Relaxed structures from a DFT study of these cases:
- N on O's site with added F near the interface of amorphous HfO2 on amorphous In2O3
- N on O's site near the interface of amorphous HfO2 on amorphous In2O3

They can include metastable forms and reference structures, such as a clean host or a free molecule. Learned potentials proposed many of the starting structures, and made any amorphous part.

A periodic cell (FHf40In52NO157, charge +4), relaxed in r2SCAN:
251
Lattice="11 0 0 0 11 0 0 0 26.2338" pbc="T T T"
O 10.881 9.498 -0.001
Hf 7.73 8.11 0.242
O 9.558 7.149 0.279
O 5.807 9.396 0.319
Hf 5.738 5.391 0.35
O 10.993 4.596 0.462
In 1.872 5.659 0.543
O 4.007 6.331 0.492
O 1.05 0.853 0.551
In 9.809 0.221 0.651
O 7.721 0.893 0.754
O 2.74 3.663 0.983
O 2.755 9.736 1.065
In 4.12 8.225 1.283
In 5.736 0.291 1.422
In 0.778 2.891 1.358
O 3.815 1.275 1.599
O 6.698 7.003 1.616
O 8.686 9.366 1.655
In 10.821 8.313 1.846
O 9.914 1.999 1.886
O 1.69 7.299 2.013
In 7.927 2.84 2.057
O 5.663 4.522 2.132
In 2.143 0.183 2.424
O 6.136 1.96 2.682
In 4.236 3.047 2.708
O 1.081 4.827 2.901
O 0.247 10.186 3.034
O 8.267 4.635 3.183
O 1.41 1.992 3.265
O 4.35 7.474 3.302
In 7.54 9.187 3.329
O 5.683 10.178 3.309
In 6.476 5.949 3.452
In 10.187 5.346 3.558
O 10.128 7.465 3.699
In 2.44 6.44 3.756
In 10.357 1.468 3.898
O 8.317 1.93 4.123
O 3.581 4.515 4.176
O 7.212 7.574 4.489
O 2.765 10.565 4.456
In 6.407 0.941 4.596
In 1.645 3.638 4.624
O 4.408 2.003 4.674
In 4.309 9.038 4.746
O 10.499 3.46 4.793
In 0.877 9.586 4.963
O 7.919 10.361 5.01
O 2.322 8.056 5.25
In 8.307 3.647 5.375
O 6.43 5.02 5.404
O 1.39 5.614 5.578
In 9.026 7.566 5.587
O 10.832 0.496 5.657
O 9.264 5.537 5.665
In 4.845 3.696 5.838
In 3.285 0.87 6.087
O 6.757 2.429 6.237
O 5.209 10.731 6.201
O 1.967 2.625 6.427
O 10.459 8.915 6.437
O 4.699 7.905 6.544
In 9.101 10.612 6.617
In 10.832 4.968 6.924
In 2.698 6.745 6.974
In 6.088 6.351 7.051
O 7.642 7.929 7.156
O 4.249 5.184 7.28
In 0.425 1.674 7.451
O 4.273 2.257 7.55
O 9.762 3.15 7.469
O 2.021 10.907 7.546
In 5.875 9.346 7.698
In 6.122 1.383 7.908
O 1.585 5.045 8.154
O 10.194 6.549 8.219
O 7.576 10.8 8.201
O 10.312 0.12 8.289
In 0.456 9.236 8.429
In 2.999 3.624 8.464
O 7.317 5.233 8.594
O 1.857 7.726 8.653
In 8.379 7.175 8.996
O 5.943 7.729 9.025
O 4.934 10.85 9.114
O 1.533 2.22 9.334
In 8.727 3.586 9.278
In 2.774 0.408 9.458
O 6.762 2.455 9.587
In 0.714 6.121 9.684
O 9.596 8.891 9.686
In 9.004 10.984 9.883
In 6.012 4.501 10.099
O 10.361 4.545 10.129
O 4.04 4.124 10.188
O 1.254 10.183 10.244
O 9.451 1.931 10.61
In 5.647 0.676 10.919
In 0.395 2.99 11.027
In 5.87 7.946 11.01
O 7.856 7.227 11.133
O 3.678 1.165 11.185
O 7.707 4.372 11.337
O 0.377 7.235 11.423
O 1.647 4.878 11.534
O 5.462 6 11.701
O 3.659 8.271 11.659
In 9.513 8.278 11.809
In 1.515 8.937 11.786
O 9.007 10.374 11.939
O 6.025 9.742 11.969
In 3.627 4.998 12.083
O 6.828 1.304 12.408
In 8.334 2.721 12.38
O 0.913 1.726 12.699
O 10.197 3.744 12.892
In 0.13 5.585 12.93
In 7.551 5.801 12.874
N 3.857 8.141 12.902
In 3.047 1.853 12.994
F 2.351 10.493 13.037
In 10.523 0.105 13.244
O 4.41 3.429 13.214
O 0.003 9.084 13.284
O 9.365 6.825 13.402
In 7.37 10.512 13.36
O 2.829 8.138 13.585
O 9.196 1.599 13.976
O 7.209 3.753 14.205
O 3.877 5.867 14.247
O 1.51 4.022 14.262
O 6.381 6.345 14.534
Hf 0.103 2.699 14.609
O 0.694 6.491 14.731
O 8.691 9.385 14.676
O 3.562 1.137 14.823
Hf 5.261 4.295 14.879
O 0.405 0.592 15.098
Hf 4.634 7.777 15.114
Hf 10.408 8.093 15.136
O 6.885 0.453 15.182
In 2.202 10.573 15.237
Hf 7.946 2.32 15.609
Hf 2.272 5.432 15.556
O 9.67 3.662 15.666
O 1.258 8.773 15.667
O 4.062 9.691 15.679
O 6.305 8.493 15.864
O 3.536 3.864 16.016
Hf 4.979 0.679 16.222
O 5.894 2.645 16.242
O 9.221 6.528 16.221
Hf 7.254 6.861 16.531
O 3.336 7.132 16.475
Hf 8.072 10.137 16.542
O 9.1 0.909 16.591
O 0.875 2.429 16.615
O 5.739 5.402 16.698
O 10.057 9.412 16.879
Hf 9.414 4.74 17.338
Hf 0.035 0.783 17.433
O 1.604 5.02 17.389
O 8.026 3.267 17.486
Hf 2.104 8.409 17.492
O 6.227 10.702 17.506
O 1.609 10.442 17.626
O 3.698 1.141 17.666
Hf 2.545 3.098 17.709
O 7.874 8.381 17.776
Hf 6.239 4.033 18.045
O 0.509 7.428 18.11
O 7.681 5.644 18.265
O 4.4 3.453 18.561
Hf 9.857 8.63 18.846
O 8.473 10.401 18.803
O 10.561 4.422 18.855
O 1.475 1.622 18.963
O 10.054 1.573 19.053
O 3.079 9.078 19.156
Hf 6.56 9.661 19.169
O 5.82 7.821 19.296
Hf 2.937 0.149 19.404
Hf 1.158 5.786 19.437
O 3.048 6.397 19.446
O 2.129 3.878 19.651
O 8.997 7.247 19.944
O 4.944 10.617 19.982
O 6.125 4.477 20.092
Hf 0.227 2.898 20.183
O 10.539 9.92 20.195
Hf 7.121 6.409 20.282
Hf 8.922 0.605 20.456
Hf 3.999 7.705 20.471
O 7.195 1.788 20.601
Hf 4.119 3.618 20.557
O 0.468 7.401 20.63
O 3.688 1.661 20.774
O 7.221 10.221 21.064
O 0.286 4.874 21.209
O 1.925 10.744 21.216
O 8.445 5.111 21.264
O 9.574 2.466 21.375
O 5.438 6.715 21.471
Hf 5.651 0.74 21.596
Hf 0.844 9.083 21.725
Hf 7.458 3.483 21.856
Hf 9.893 6.507 21.872
O 1.092 2.439 22.008
O 3.209 4.713 21.951
O 7.785 7.551 22.039
O 2.763 8.076 22
O 5.379 2.823 22.165
O 9.35 0.097 22.381
O 10.008 8.504 22.623
O 4.251 10.901 22.75
Hf 2.478 1.048 22.839
Hf 8.07 9.54 22.914
Hf 1.336 4.413 23.042
O 6.435 4.822 23.13
O 0.699 6.449 23.173
Hf 10.23 1.766 23.327
Hf 6.411 6.839 23.395
O 6.786 0.348 23.498
O 8.216 2.811 23.553
Hf 4.435 4.401 23.624
O 6.161 8.867 23.636
O 2.993 2.824 23.798
O 1.151 9.029 23.806
O 0.821 0.581 23.86
O 9.291 6.246 23.912
O 4.508 6.453 23.901
O 10.786 3.626 24.045
Hf 2.597 7.304 23.982
O 2.512 5.209 24.517
Hf 5.015 10.286 24.564
Hf 10.482 7.856 24.694
O 8.597 8.989 24.803
O 3.153 0.449 24.861
O 3.506 8.901 24.933
O 9.335 1.111 25.037
Hf 7.414 1.782 25.122
In 9.427 4.735 25.356
O 6.907 6.562 25.368
O 5.053 3.833 25.473
Hf 1.748 10.141 25.515
O 5.5 1.075 25.608
O 1.282 7.332 25.603
In 3.588 2.242 25.877
O 7.801 3.658 26.228

A periodic cell (FHf40In52NO157, charge +3, net moment 1 μB), relaxed in r2SCAN:
251
Lattice="11 0 0 0 11 0 0 0 26.2338" pbc="T T T"
O 10.909 9.509 0.023
O 9.541 7.21 0.34
Hf 7.743 8.157 0.266
O 5.83 9.477 0.266
O 10.994 4.569 0.407
Hf 5.58 5.508 0.358
O 1.069 0.856 0.547
O 3.887 6.478 0.5
In 9.835 0.241 0.636
O 7.736 0.874 0.726
In 1.786 5.717 0.678
O 2.733 3.711 0.985
O 2.798 9.713 1.1
In 5.725 0.36 1.387
In 0.774 2.908 1.387
In 4.292 8.31 1.425
O 3.78 1.299 1.57
O 6.511 7.191 1.654
O 8.657 9.393 1.693
O 9.912 2.001 1.864
In 10.723 8.374 1.939
In 7.937 2.87 2.041
O 5.553 4.631 2.119
O 1.534 7.331 2.112
In 2.129 0.179 2.442
O 6.092 2.045 2.615
In 4.165 3.09 2.692
O 1.013 4.828 2.873
O 8.218 4.702 3.11
O 0.191 10.238 3.083
O 5.609 10.176 3.213
O 1.381 1.991 3.277
O 4.247 7.513 3.403
In 7.473 9.187 3.353
In 6.464 5.964 3.46
In 10.135 5.376 3.599
In 2.344 6.484 3.829
O 9.981 7.489 3.75
In 10.298 1.431 3.885
O 8.256 1.954 4.051
O 3.473 4.542 4.178
In 6.32 0.964 4.523
O 7.115 7.594 4.537
O 2.676 10.566 4.465
O 4.317 2.017 4.61
In 1.547 3.649 4.648
O 10.412 3.449 4.713
In 4.221 9.069 4.84
O 7.841 10.426 4.964
In 0.789 9.632 5.064
O 2.212 8.078 5.331
In 8.274 3.601 5.405
O 6.364 5.033 5.394
O 1.235 5.619 5.578
O 10.681 0.483 5.683
O 9.19 5.51 5.673
In 8.919 7.537 5.67
In 4.763 3.735 5.791
In 3.17 0.9 6.073
O 6.668 2.424 6.144
O 5.091 10.721 6.137
O 1.792 2.608 6.448
O 10.331 8.905 6.481
O 4.58 7.934 6.632
In 8.949 10.586 6.654
In 10.7 4.946 7.004
In 5.979 6.371 7.045
In 2.564 6.751 7.04
O 7.52 7.918 7.215
O 4.136 5.216 7.254
O 4.189 2.338 7.405
O 9.591 3.091 7.377
In 0.279 1.57 7.503
O 1.867 10.904 7.501
In 5.979 1.349 7.755
In 5.702 9.355 7.828
O 1.485 5.042 8.149
O 7.384 10.78 8.101
O 10.031 6.533 8.287
O 10.087 0.06 8.392
In 2.854 3.569 8.409
O 7.23 5.228 8.532
In 0.233 9.17 8.533
O 1.678 7.682 8.71
O 4.696 10.969 8.957
In 8.191 7.171 9.097
O 5.82 7.75 9.159
O 1.428 2.144 9.318
In 8.588 3.442 9.25
O 6.6 2.464 9.449
In 2.636 0.338 9.477
In 0.554 6.02 9.736
O 9.454 8.824 9.81
O 10.283 4.326 9.958
In 5.921 4.583 10.014
In 8.632 10.8 10.016
O 3.989 3.962 10.101
O 1.187 10.079 10.265
O 9.227 1.795 10.62
In 5.588 0.979 10.717
O 6.633 10.144 10.913
In 0.303 2.864 11.049
O 3.612 1.151 11.182
O 7.693 7.252 11.234
In 5.71 8.14 11.176
O 7.589 4.306 11.304
O 1.487 4.758 11.412
O 5.36 6.004 11.52
O 0.226 7.127 11.48
In 3.492 5.067 11.817
In 1.49 8.804 11.784
O 3.356 7.773 11.928
In 9.408 8.186 11.962
O 8.915 10.265 12.181
In 8.276 2.677 12.38
O 6.557 1.447 12.499
O 1.036 1.734 12.752
O 10.185 3.671 12.831
In 7.341 5.783 12.811
F 2.566 10.207 12.947
In 3.116 1.998 12.964
In 0.067 5.532 13.001
In 7.019 10.526 13.142
O 4.313 3.695 13.229
O 5.729 8.891 13.223
N 3.369 7.527 13.269
O 0.052 8.892 13.367
O 2.816 6.339 13.497
O 9.195 6.672 13.488
In 10.191 10.778 13.72
O 9.241 1.621 13.976
O 7.272 3.732 14.21
O 1.51 4.061 14.229
O 5.706 6.105 14.248
Hf 0.179 2.63 14.53
O 3.74 1.044 14.697
Hf 5.371 4.195 14.912
Hf 4.986 7.975 14.867
O 8.948 9.394 14.879
O 0.463 6.319 14.96
In 2.314 10.51 14.983
O 0.526 0.529 15.12
O 6.992 0.388 15.177
Hf 10.464 8.026 15.339
Hf 2.244 5.466 15.54
Hf 8.046 2.312 15.591
O 9.754 3.67 15.624
O 1.337 8.765 15.614
O 3.607 3.958 15.941
O 6.621 8.297 15.894
O 4.041 9.63 15.868
O 3.495 7.047 16.103
Hf 5.065 0.625 16.208
O 5.99 2.575 16.274
O 9.27 0.934 16.511
O 1.026 2.402 16.546
O 9.193 6.644 16.57
Hf 8.204 10.22 16.633
O 6.064 5.308 16.706
O 10.261 9.599 17.127
Hf 7.239 7.007 17.229
Hf 9.489 4.717 17.303
Hf 2.473 8.457 17.27
Hf 0.194 0.709 17.41
O 1.742 5.03 17.391
O 6.154 10.446 17.421
O 8.149 3.193 17.486
O 3.83 1.181 17.658
Hf 2.647 3.082 17.668
O 1.798 10.414 17.651
O 0.846 7.46 18.015
Hf 6.391 3.955 18.105
O 8.196 8.596 18.054
O 4.492 3.504 18.533
O 7.84 5.458 18.523
O 8.187 10.893 18.729
O 10.695 4.425 18.786
O 1.601 1.618 18.923
Hf 10.207 8.481 18.926
O 10.2 1.543 19.032
O 6.117 7.627 19.014
O 3.335 9.032 19.03
Hf 6.644 9.675 19.193
Hf 3.044 0.126 19.346
Hf 1.312 5.796 19.371
O 3.217 6.325 19.543
O 2.218 3.865 19.611
O 9.117 7.187 20.006
O 5.008 10.549 20.045
Hf 0.314 2.907 20.128
O 6.161 4.467 20.188
O 10.475 9.939 20.2
Hf 8.976 0.654 20.405
Hf 7.236 6.36 20.425
Hf 4.184 3.618 20.532
O 0.546 7.52 20.517
Hf 4.021 7.77 20.499
O 7.22 1.821 20.641
O 3.796 1.652 20.736
O 0.394 4.925 21.143
O 7.299 10.192 21.081
O 1.988 10.719 21.146
O 9.648 2.48 21.34
O 8.57 5.073 21.351
O 5.554 6.98 21.447
Hf 5.715 0.741 21.627
Hf 0.892 9.128 21.777
O 1.187 2.456 21.945
Hf 7.495 3.483 21.88
O 3.293 4.724 21.926
Hf 9.994 6.504 21.889
O 2.781 8.091 21.996
O 7.895 7.514 22.121
O 5.416 2.817 22.24
O 9.386 0.119 22.373
O 10.068 8.52 22.652
O 4.28 10.914 22.749
Hf 2.536 1.064 22.808
Hf 8.141 9.564 22.906
Hf 1.414 4.423 22.991
O 6.458 4.915 23.036
O 0.79 6.474 23.097
Hf 10.284 1.762 23.29
O 6.833 0.375 23.488
Hf 6.451 6.906 23.464
O 8.278 2.866 23.579
Hf 4.483 4.412 23.601
O 6.203 8.916 23.626
O 0.863 0.558 23.762
O 3.03 2.831 23.781
O 1.19 9.019 23.848
O 4.551 6.478 23.9
O 10.858 3.627 23.973
O 9.389 6.25 23.962
Hf 2.616 7.293 24.026
O 2.564 5.212 24.466
Hf 5.032 10.307 24.576
Hf 10.492 7.879 24.75
O 8.604 9.003 24.825
O 3.159 0.47 24.865
O 3.534 8.93 24.913
O 9.393 1.11 25.006
Hf 7.458 1.775 25.117
In 9.45 4.641 25.283
O 6.908 6.573 25.428
O 5.044 3.915 25.484
O 5.507 1.143 25.572
O 1.273 7.291 25.609
Hf 1.805 10.134 25.561
In 3.581 2.284 25.866
O 7.86 3.591 26.202

A periodic cell (FHf40In52NO157, charge +1, net moment 1 μB), relaxed in r2SCAN:
251
Lattice="11 0 0 0 11 0 0 0 26.2338" pbc="T T T"
O 10.887 9.492 0.007
Hf 7.721 8.137 0.226
Hf 5.547 5.502 0.321
O 9.529 7.167 0.29
O 5.836 9.474 0.259
O 10.981 4.57 0.391
O 3.862 6.469 0.532
In 9.837 0.231 0.649
O 1.059 0.843 0.561
In 1.785 5.701 0.61
O 7.731 0.866 0.749
O 2.712 3.686 0.99
O 2.786 9.69 1.112
In 5.723 0.352 1.389
In 0.751 2.911 1.398
In 4.308 8.306 1.424
O 3.776 1.283 1.589
O 6.472 7.203 1.642
O 8.651 9.348 1.678
O 9.891 1.997 1.895
In 10.708 8.338 1.903
In 7.916 2.876 2.039
O 5.566 4.62 2.095
O 1.5 7.272 2.088
In 2.111 0.164 2.445
O 6.089 2.029 2.639
In 4.178 3.083 2.689
O 0.985 4.773 2.877
O 8.231 4.733 3.035
O 0.177 10.207 3.049
O 5.598 10.18 3.229
O 1.354 1.969 3.282
In 7.463 9.197 3.34
In 6.47 5.953 3.45
O 4.237 7.517 3.408
In 10.128 5.364 3.606
In 2.344 6.464 3.795
O 10.029 7.489 3.767
In 10.274 1.462 3.921
O 8.232 2.011 4.099
O 3.483 4.529 4.16
O 7.143 7.586 4.502
O 2.645 10.573 4.497
In 6.309 0.965 4.571
O 4.32 2.011 4.647
In 1.563 3.624 4.638
O 10.417 3.453 4.79
In 4.2 9.066 4.856
In 0.746 9.592 5.015
O 7.849 10.443 4.954
O 2.204 8.069 5.294
O 6.374 5.021 5.413
In 8.246 3.607 5.493
O 1.257 5.609 5.546
O 9.18 5.51 5.648
O 10.684 0.48 5.689
In 8.924 7.539 5.669
In 4.756 3.726 5.817
In 3.162 0.886 6.127
O 6.652 2.399 6.226
O 5.054 10.702 6.178
O 1.803 2.57 6.419
O 10.331 8.918 6.483
O 4.574 7.928 6.648
In 8.953 10.583 6.666
In 10.728 4.928 6.946
In 2.578 6.753 6.999
In 5.973 6.353 7.137
O 4.131 5.214 7.224
O 7.524 7.905 7.196
O 9.594 3.125 7.438
In 0.291 1.618 7.517
O 4.167 2.351 7.484
O 1.853 10.918 7.615
In 5.968 1.392 7.895
In 5.677 9.355 7.877
O 1.51 5.026 8.111
O 7.369 10.786 8.098
O 10.019 6.441 8.251
O 10.088 0.135 8.392
In 0.348 9.317 8.548
In 2.938 3.647 8.552
O 7.238 5.186 8.603
O 1.657 7.712 8.611
In 8.235 7.182 9.074
O 5.872 7.695 9.142
O 4.689 10.974 9.053
O 1.45 2.207 9.341
In 8.66 3.534 9.342
In 2.647 0.412 9.589
O 6.584 2.437 9.614
In 0.609 6.066 9.661
O 9.53 8.87 9.683
In 8.606 10.836 9.988
O 3.995 4.366 10.148
O 10.389 4.392 10.064
In 5.997 4.538 10.193
O 1.298 10.06 10.406
O 9.284 1.839 10.631
In 5.552 0.904 10.896
O 6.648 10.077 10.917
In 0.331 2.867 11.091
O 3.577 1.4 11.23
O 7.864 7.302 11.176
In 5.7 8.071 11.188
O 7.779 4.313 11.333
O 0.351 7.137 11.403
O 3.525 7.549 11.467
O 1.649 4.748 11.564
O 5.67 5.963 11.748
In 9.597 8.274 11.811
In 1.802 8.624 11.777
In 3.619 5.424 12.009
O 9.035 10.313 12.045
In 8.278 2.642 12.44
O 6.695 1.278 12.552
F 3.996 10.094 12.563
O 0.94 1.568 12.745
In 7.577 5.895 12.8
O 10.234 3.665 12.894
In 0.157 5.514 12.911
In 3.016 2.288 13.057
O 4.497 3.703 13.127
O 5.97 8.627 13.248
In 7.199 10.328 13.202
O 0.198 9.013 13.257
O 9.436 6.797 13.419
N 3.299 9.149 13.391
In 10.462 10.965 13.37
O 9.256 1.577 14.012
O 7.267 3.648 14.224
O 1.648 3.884 14.228
O 3.927 6.063 14.158
O 3.632 1.052 14.624
Hf 0.148 2.638 14.601
O 6.508 6.2 14.611
O 8.835 9.361 14.65
O 0.755 6.396 14.718
Hf 5.385 4.333 14.834
Hf 4.785 7.962 14.78
In 2.278 10.476 14.938
O 6.933 0.351 15.146
O 0.494 0.526 15.145
Hf 10.46 8.027 15.115
Hf 2.42 5.5 15.519
Hf 7.974 2.222 15.606
O 1.296 8.773 15.632
O 9.729 3.62 15.665
O 3.62 3.875 15.949
O 6.346 8.472 15.926
O 4.018 9.717 15.912
Hf 4.994 0.634 16.175
O 5.933 2.599 16.232
O 9.236 6.498 16.249
O 3.409 7.16 16.349
Hf 7.225 6.816 16.547
Hf 8.122 10.059 16.484
O 9.165 0.828 16.583
O 0.934 2.423 16.604
O 5.767 5.335 16.758
O 10.099 9.325 16.88
Hf 9.441 4.706 17.306
Hf 0.119 0.754 17.406
O 1.746 5.042 17.371
Hf 2.279 8.453 17.39
O 8.079 3.207 17.48
O 6.285 10.722 17.487
O 3.712 1.137 17.612
Hf 2.605 3.11 17.652
O 1.608 10.405 17.748
O 7.916 8.345 17.814
Hf 6.29 3.958 18.04
O 0.677 7.455 18.109
O 7.717 5.585 18.291
O 4.441 3.406 18.557
O 10.644 4.423 18.803
Hf 9.944 8.598 18.827
O 8.527 10.374 18.802
O 1.532 1.632 18.949
O 10.112 1.548 19.038
Hf 6.611 9.655 19.124
O 3.188 9.023 19.16
Hf 2.969 0.125 19.356
Hf 1.239 5.799 19.385
O 5.872 7.811 19.35
O 2.168 3.867 19.63
O 3.168 6.277 19.558
O 9.088 7.181 19.93
O 4.989 10.658 19.928
Hf 0.276 2.897 20.141
O 6.159 4.45 20.102
O 10.552 9.89 20.23
Hf 7.173 6.387 20.252
Hf 8.971 0.581 20.426
Hf 4.131 3.627 20.533
Hf 4.057 7.668 20.508
O 7.231 1.774 20.586
O 0.537 7.401 20.634
O 3.711 1.663 20.768
O 7.231 10.21 21.046
O 0.327 4.883 21.182
O 1.971 10.716 21.198
O 9.615 2.456 21.345
O 8.467 5.102 21.298
Hf 5.66 0.739 21.547
O 5.499 6.657 21.517
Hf 0.883 9.072 21.733
Hf 7.479 3.461 21.838
Hf 9.936 6.503 21.848
O 1.129 2.434 21.986
O 3.233 4.694 21.97
O 7.823 7.56 22.008
O 2.813 8.038 22.044
O 5.403 2.814 22.157
O 9.356 0.09 22.369
O 10.038 8.498 22.635
O 4.28 10.899 22.73
Hf 2.502 1.033 22.817
Hf 8.073 9.532 22.886
Hf 1.354 4.415 23.022
O 6.483 4.767 23.186
O 0.677 6.431 23.201
Hf 10.258 1.747 23.292
Hf 6.511 6.786 23.403
O 6.807 0.3 23.498
O 8.242 2.757 23.52
Hf 4.465 4.378 23.618
O 6.178 8.816 23.636
O 0.842 0.558 23.817
O 3.015 2.8 23.806
O 1.177 9.006 23.823
O 9.235 6.258 23.906
O 10.787 3.618 23.996
O 4.593 6.413 23.996
Hf 2.642 7.285 24.02
O 2.529 5.205 24.495
Hf 5.045 10.282 24.544
Hf 10.486 7.853 24.696
O 8.592 8.988 24.799
O 3.159 0.419 24.866
O 3.537 8.899 24.919
O 9.378 1.082 25.02
Hf 7.453 1.744 25.106
In 9.408 4.697 25.297
O 6.913 6.537 25.434
O 4.991 3.876 25.516
O 5.501 1.118 25.572
O 1.283 7.34 25.608
Hf 1.791 10.086 25.55
In 3.549 2.239 25.874
O 7.857 3.562 26.176

A periodic cell (FHf40In52NO157, charge +2), relaxed in r2SCAN:
251
Lattice="11 0 0 0 11 0 0 0 26.2338" pbc="T T T"
O 10.892 9.505 0.036
O 9.534 7.196 0.333
Hf 7.734 8.147 0.267
O 5.818 9.458 0.29
O 0.004 4.556 0.395
Hf 5.649 5.453 0.368
O 3.943 6.42 0.485
In 9.82 0.24 0.642
O 1.057 0.839 0.569
In 1.82 5.686 0.593
O 7.718 0.885 0.734
O 2.732 3.69 0.994
O 2.787 9.684 1.123
In 5.718 0.336 1.413
In 0.765 2.91 1.422
In 4.277 8.264 1.395
O 3.771 1.275 1.591
O 6.555 7.129 1.646
O 8.652 9.387 1.693
O 9.902 1.989 1.886
In 10.736 8.337 1.933
In 7.925 2.858 2.065
O 5.574 4.589 2.138
O 1.546 7.264 2.073
In 2.123 0.158 2.463
O 6.09 2.013 2.642
In 4.17 3.062 2.711
O 1.005 4.766 2.88
O 8.238 4.687 3.112
O 0.204 10.188 3.088
O 5.626 10.159 3.246
O 1.37 1.958 3.296
O 4.266 7.486 3.378
In 7.496 9.177 3.369
In 6.483 5.94 3.468
In 10.151 5.347 3.628
In 2.357 6.437 3.795
O 10.003 7.465 3.751
In 10.289 1.411 3.91
O 8.249 1.941 4.073
O 3.475 4.516 4.181
O 7.137 7.574 4.535
O 2.685 10.541 4.486
In 6.324 0.938 4.555
O 4.315 1.993 4.633
O 10.413 3.416 4.743
In 1.551 3.615 4.666
In 4.237 9.04 4.83
O 7.87 10.411 4.977
In 0.801 9.59 5.067
O 2.236 8.035 5.29
In 8.275 3.577 5.439
O 6.378 5.003 5.395
O 1.217 5.595 5.551
O 10.695 0.447 5.692
O 9.197 5.488 5.682
In 8.941 7.515 5.677
In 4.771 3.707 5.807
In 3.179 0.863 6.109
O 6.666 2.4 6.17
O 5.101 10.703 6.158
O 1.805 2.559 6.449
O 10.359 8.873 6.493
O 4.603 7.921 6.625
In 8.971 10.541 6.68
In 10.704 4.912 7.017
In 2.577 6.709 6.998
In 5.996 6.351 7.051
O 4.152 5.202 7.228
O 7.542 7.903 7.209
O 4.196 2.318 7.432
O 9.588 3.056 7.373
In 0.294 1.544 7.513
O 1.871 10.856 7.542
In 5.984 1.324 7.789
In 5.708 9.331 7.849
O 1.515 5.002 8.107
O 7.394 10.756 8.102
O 10.041 6.489 8.301
O 10.108 0.047 8.41
In 2.877 3.543 8.46
O 7.259 5.194 8.506
O 1.695 7.643 8.645
In 0.304 9.182 8.559
O 4.696 10.942 8.986
In 8.204 7.147 9.094
O 5.866 7.711 9.162
O 1.452 2.102 9.317
In 8.63 3.428 9.262
In 2.642 0.297 9.54
O 6.62 2.426 9.479
In 0.619 5.999 9.707
O 9.478 8.826 9.767
O 10.374 4.275 9.898
In 5.985 4.534 10.018
In 8.622 10.791 10.024
O 4.022 4.068 10.087
O 1.271 9.966 10.332
O 9.261 1.773 10.614
In 5.577 0.962 10.761
O 6.649 10.139 10.901
In 0.332 2.829 11.044
O 3.606 1.24 11.191
O 7.718 4.293 11.248
O 7.761 7.258 11.238
In 5.708 8.095 11.191
O 1.585 4.703 11.355
O 0.307 7.088 11.46
O 5.543 5.925 11.551
O 3.521 7.632 11.734
In 3.583 5.18 11.832
In 9.5 8.204 11.858
In 1.668 8.715 11.9
O 8.913 10.26 12.201
In 8.312 2.663 12.365
O 6.587 1.446 12.515
O 0.982 1.693 12.745
O 10.215 3.708 12.825
In 7.403 5.766 12.796
In 0.266 5.482 12.924
In 3.058 2.065 12.998
F 2.552 10.337 12.96
O 4.354 3.697 13.196
N 3.181 7.653 13.223
O 5.719 8.917 13.198
In 7.03 10.518 13.157
O 0.025 8.883 13.284
O 2.786 6.305 13.502
O 9.267 6.752 13.498
In 10.215 10.772 13.723
O 9.24 1.63 13.969
O 7.299 3.802 14.162
O 1.61 3.965 14.163
O 5.685 6.121 14.22
Hf 0.168 2.648 14.535
O 3.689 1.093 14.732
Hf 4.883 7.961 14.776
Hf 5.374 4.213 14.869
O 0.443 6.147 14.968
O 9.015 9.431 14.999
In 2.256 10.521 15.012
O 0.492 0.576 15.135
Hf 10.328 7.812 15.073
O 6.996 0.407 15.192
Hf 2.284 5.443 15.491
Hf 8.033 2.353 15.564
O 9.741 3.701 15.61
O 1.119 8.756 15.605
O 6.526 8.293 15.845
O 4 9.645 15.816
O 3.63 3.957 15.931
O 3.41 7.091 16.074
Hf 5.049 0.629 16.184
O 5.992 2.602 16.234
O 9.255 1.043 16.522
O 1.031 2.49 16.529
O 9.12 6.639 16.471
O 6.044 5.341 16.684
Hf 8.241 10.307 16.689
Hf 7.186 7.057 17.173
Hf 2.341 8.478 17.193
Hf 9.471 4.754 17.284
Hf 0.178 0.77 17.426
O 1.812 5.088 17.397
O 10.25 9.894 17.415
O 6.131 10.452 17.432
O 8.132 3.242 17.468
O 1.848 10.506 17.5
O 3.877 1.211 17.684
Hf 2.645 3.118 17.656
O 8.205 8.623 18.02
Hf 6.378 4.003 18.083
O 0.774 7.478 18.051
O 4.484 3.561 18.524
O 7.824 5.508 18.505
O 10.7 4.457 18.758
O 8.125 10.953 18.773
O 1.591 1.629 18.918
O 6.101 7.649 18.978
Hf 10.189 8.545 18.963
O 3.17 9.041 18.986
O 10.18 1.58 19.067
Hf 6.63 9.675 19.188
Hf 3.03 0.13 19.294
Hf 1.323 5.836 19.368
O 2.21 3.879 19.612
O 3.204 6.379 19.618
O 9.078 7.238 20.024
Hf 0.3 2.946 20.127
O 4.934 10.37 20.116
O 6.156 4.483 20.188
O 10.438 9.973 20.301
Hf 8.96 0.681 20.436
Hf 7.217 6.386 20.405
Hf 4.182 3.624 20.522
O 0.517 7.555 20.547
Hf 4.012 7.893 20.483
O 3.868 1.633 20.659
O 7.193 1.831 20.677
O 0.372 4.949 21.14
O 7.271 10.209 21.099
O 1.979 10.761 21.144
O 8.547 5.099 21.349
O 9.631 2.511 21.364
O 5.543 7.044 21.415
Hf 5.691 0.722 21.623
Hf 0.872 9.172 21.785
O 1.186 2.482 21.939
Hf 7.468 3.507 21.886
O 3.265 4.697 21.936
Hf 9.973 6.532 21.884
O 2.778 8.155 21.997
O 7.878 7.527 22.143
O 5.385 2.829 22.25
O 9.332 0.157 22.419
O 10.05 8.542 22.678
Hf 2.495 1.073 22.821
O 4.253 10.948 22.775
Hf 8.123 9.573 22.92
Hf 1.393 4.443 22.987
O 6.425 4.936 23.03
O 0.792 6.497 23.087
Hf 10.252 1.793 23.307
Hf 6.396 6.93 23.438
O 6.797 0.4 23.512
O 8.241 2.9 23.6
Hf 4.459 4.408 23.6
O 6.183 8.94 23.639
O 0.826 0.58 23.761
O 3.005 2.83 23.805
O 4.5 6.486 23.839
O 1.18 9.049 23.854
O 10.837 3.652 23.971
O 9.406 6.259 23.968
Hf 2.598 7.317 23.997
O 2.534 5.224 24.488
Hf 5.011 10.325 24.587
Hf 10.481 7.894 24.748
O 8.595 9.025 24.841
O 3.125 0.461 24.886
O 3.531 8.924 24.929
O 9.37 1.162 25.037
Hf 7.425 1.798 25.129
In 9.436 4.661 25.302
O 6.887 6.589 25.396
O 5.046 3.896 25.474
O 5.483 1.137 25.605
O 1.276 7.323 25.605
Hf 1.796 10.114 25.595
In 3.566 2.272 25.879
O 7.814 3.64 26.231
